DFT (LDA) predicts that cubic AgSc<sub>2</sub>Au (Fm-3m) has an E<sub>f</sub> of -0.62 eV per atom.

PET-OMAD-S (machine-learned potential) predicts that tetragonal HfNbRuZn (I4/mmm) has an E<sub>f</sub> of -0.23 eV per atom.

DFT-r2SCAN predicts that trigonal BaOs<sub>2</sub>O<sub>6</sub> (P-31m) has an E<sub>f</sub> of -1.58 eV per atom.

optB88-vdW predicts that tetragonal Y<sub>2</sub>ZnAl (P4/mmm) has an E<sub>f</sub> of -0.43 eV per atom.

TM gives rhombohedral ordered In<sub>1.5</sub>Al<sub>0.5</sub>O<sub>3</sub> (R-3) an E<sub>f</sub> of -2.08 eV per atom.

r²SCAN+D4 predicts that RbAgBr2 (R-3m) (remark: doubtful: it includes the strain energy of another functional's geometry) has an E<sub>f</sub> of -1.29 eV per atom.

r²SCAN+SOC gives Zr3As4 (I-43d) an E<sub>f</sub> of -1.08 eV per atom.

HSE06+D3(BJ) gives monoclinic ordered GeS<sub>1.5</sub>Te<sub>0.5</sub> (Pm) an E<sub>f</sub> of -0.24 eV per atom.

DFT-PBEsol gives Rb2Li2SrP2 (R-3m) an E<sub>f</sub> of -0.60 eV per atom.

DFT (LDA) predicts that tetragonal Y<sub>6</sub>InAgZn<sub>4</sub> (I4/mmm) (remark: doubtful: it includes the strain energy of another functional's geometry) has an E<sub>f</sub> of -0.37 eV per atom.

r²SCAN+D3(BJ) predicts that triclinic In<sub>4</sub>Si<sub>3</sub>GeO<sub>14</sub> (P1) has an E<sub>f</sub> of -2.37 eV per atom.

PET-OMat-S (machine-learned potential) predicts that orthorhombic Ti<sub>2</sub>Hf<sub>2</sub>CN<sub>3</sub> (Imm2) has an E<sub>f</sub> of -1.59 eV per atom.